Calculated properties

## bixbyite In2O3 (Ia-3), Ga on In's site next to N on O's site, charge +3, C1 symmetry, local vibrational mode: the only one, mainly a stretch of O-N
PBEsol at r2SCAN's lattice results
remark: its lab check passed, but had no case like this
harmonic vibrational wavenumber: 1412 cm^-1

## pre-reaction complex of the gas-phase protolysis BBr<sub>3</sub> + (CH<sub>3</sub>)<sub>3</sub>CNH<sub>2</sub> → BBr<sub>2</sub>NHC(CH<sub>3</sub>)<sub>3</sub> + HBr, spin-zero state
PW6B95-D3(BJ)//ωB97X-D3(BJ) results
remark: not checked against measurements
H(298 K) − ΣH(free reactants, 298 K): -114.6 kJ mol⁻¹

## a-InGaZnO (In:Ga:Zn = 3:1:1), O atom (bonded to 2 In, 1 Ga and 1 Zn; 3.38 Å from the defect) at an O vacancy with one H 2.1 Å away (charge -1; as H on metal; the missing O was bonded to 1 In and 3 Zn; the metals nearest to the vacant site are Zn at 1.6 Å, Zn at 1.9 Å, In at 2.0 Å, Zn at 2.7 Å and Zn at 3.3 Å)
r2SCAN results
remark: not checked against measurements; a learned potential made the glass; it may ionize in a larger cell; metals trap two of the electrons, and in HSE06 such forms are almost never as stable as charge +1; without the cell's charged background, about 0.2 eV higher per unit of positive charge; with the core hole its sign may differ
initial-state ΔBE(O 1s) vs. the O mean in the defect-free film: 0.38 eV
initial-state O 1s core-level binding energy shift relative to the same atom in the defect-free structure: -0.01 eV

## short-circuited Mo(110)/Pca2_1-Hf<sub>0.5</sub>Zr<sub>0.5</sub>O<sub>2</sub>(001)/Mo(110) heterostructure, 8 cation planes thick, ordered alloy, bcc Mo strained to fit the film, single domain, polarization counted from cubic fluorite, with Ge in place of all the outermost cations at its top interface, polarized away from the top interface
LDA on r2SCAN+rVV10 geometries results
remark: not checked against measurements; an interface reacted; the film became distorted at an interface
electric field in the film perpendicular to the interfaces (positive in the polarisation direction): -6.7 MV/cm

## tetragonal NbAs (#109), freestanding 2.95-nm-thick (001)-oriented thin film, 20 atomic planes, different top and bottom terminations (top: Nb), ordered array of 8.3 N adatoms per nm² on the upper surface, at 300 K, current flow in the better-conducting in-plane ⟨100⟩ direction
PBEsol + non-self-consistent spin-orbit coupling on rescaled r2SCAN geometries results
remark: not checked against measurements
width-normalized ballistic conductance at ΔE<sub>F</sub> = -0.2 eV: 13.1 G₀/nm
width-normalized ballistic conductance at ΔE<sub>F</sub> = -0.1 eV: 11.9 G₀/nm
width-normalized ballistic conductance at ΔE<sub>F</sub> = +0.1 eV: 6.11 G₀/nm
width-normalized ballistic conductance at ΔE<sub>F</sub> = +0.2 eV: 6.28 G₀/nm

## Y diffusion along the Σ5 (210)[001] symmetric tilt grain boundary in fcc Rh
RPBE results
remark: the same calculation in r2SCAN missed its lab check
segregation energy referenced to the solute's lowest-energy site in bulk Rh (negative values favor segregation): -1.88 eV

## beta-Si<sub>3</sub>N<sub>4</sub> (0001) surface bearing 6.0 NH<sub>2</sub> and 6.0 NH per nm², etch step (*N)2SiF2 + HCl(g) → (*N)SiClF2 + *NH (HCl breaking the Si-N back bond; once the site has reacted with 1 HF; the site also has a dative bond to *NH2), in-plane supercell area: 1.50 nm2
HSE06-D3(BJ)//r2SCAN+rVV10 results
remark: not checked against measurements; a proton is already shared or passed in the adsorbed state
ΔE<sub>ads</sub> before reaction (negative if bound): -1.10 eV

## amorphous HfO2 on amorphous Al2O3, O atom (bonded to 4 Hf at 2.02 to 2.19 Å; 1.9 Å from the defect's centre; 1.6 Å into the amorphous HfO2 from the interface) at an O vacancy (charge +2; 0.5 Å into the amorphous HfO2 from the interface) in a stack
HSE06 results
remark: one small model of the interface; includes a wider rearrangement of the stack; atoms move off their sites
ground-state IAO charge of O: -0.71 e

## SiH<sub>3</sub> on Co/Si-terminated CoSi(100) + 3.2 Me-amd/nm² precoverage, 1.56 nm² cell, Me-amd: N,N'-dimethylacetamidinate
optB88-vdW//rev-vdW-DF2 results
remark: the same calculation in rev-vdW-DF2 missed its lab check on clean surfaces; the layer has a lower arrangement that the search missed
formation energy with SiH<sub>4</sub>(g) and H<sub>2</sub>(g) as reference states: -0.80 eV

## gaseous AsF2, name: arsenic difluoride
binary-encounter-Bethe (BEB) theory on G0W0 levels//ωB97X-D3(BJ) results
remark: not checked against measurements
Maxwellian electron-impact ionization rate coefficient at T<sub>e</sub> = 2 eV: 1.1e-16 m³/s
Maxwellian electron-impact ionization rate coefficient at T<sub>e</sub> = 3 eV: 8.4e-16 m³/s
Maxwellian electron-impact ionization rate coefficient at T<sub>e</sub> = 5 eV: 5.6e-15 m³/s
Maxwellian electron-impact ionization rate coefficient at T<sub>e</sub> = 10 eV: 3.2e-14 m³/s

## 4H-SiC, Mg-Mg pair (Mg<sub>Si</sub>–Mg<sub>Si</sub>), 4H polytype, charge -1, spin 3/2, on the hexagonal site of Si and the quasi-cubic site of Si, about C1 symmetry, nucleus: Mg with 4 C at 2.05 to 2.17 Å, part of the defect, 2.07 Å from the atom with the most spin
DD-PBE0 on HSE06 geometries results
remark: the isotropic part lacks core polarization
A<sub>iso</sub>(²⁵Mg): 2.38 MHz
anisotropic ²⁵Mg hyperfine coupling constant b (A∥ = a + 2b): 0.95 MHz

## amorphous oxide of Ga and Zn in the atomic ratio 1:1, O atom (bonded to 2 Ga and 2 Zn; 3.75 Å from the defect) at interstitial H (charge -1; as a hydroxyl; nearest metals Zn at 2.2 Å, Zn at 2.4 Å, Ga at 2.5 Å, Ga at 3.0 Å and Ga at 3.0 Å)
r2SCAN results
remark: such values missed their lab check; a learned potential made the glass; metals trap two of the electrons; includes a lasting rearrangement of the glass; the sign means little, as η is near 1
C_Q(¹⁷O): -1.98 MHz
quadrupole asymmetry parameter η: 0.97